| Formula | Space group | Theory | Remark | Highest optical phonon frequency at Γ [cm^-1] |
|---|---|---|---|---|
| Hf2SiB6 | P6/mmm | DFT-PBEsol | without LO-TO splitting | 895 |